First-principles data

formula  symmetry  theory  remark  speed of sound (shear waves, polycrystal) [km/s]  θD^el [K]
HfZr5CN5  Cm, no. 8  PET-MAD-S 1.6 (machine-learned potential)  -  4.183  598.3
K4Pb2P2BrCl  Immm  SevenNet-l3i5 (machine-learned potential)  doubtful: it relaxed to a cell whose proportions differ from the given one's by over 8%  1.597  161.9
MgAl7  P-6m2, no. 187  MEAM (force field)  -  3.313  426.3
MgCdAl3InS8  R3m  PET-OMAD-S (machine-learned potential)  -  2.960  365.1
LuInAl2O6  R3  MACE-MPA-0 (machine-learned potential)  -  3.574  539.8
Cd2Al3CrS8  R-3m, no. 166  PET-OMat-S (machine-learned potential)  -  2.875  354.9
NbVO5  Pmn2_1, no. 31  PBE  -  3.186  445.5
Au3Y3Se4S2  R3  r2SCAN  -  1.480  167.1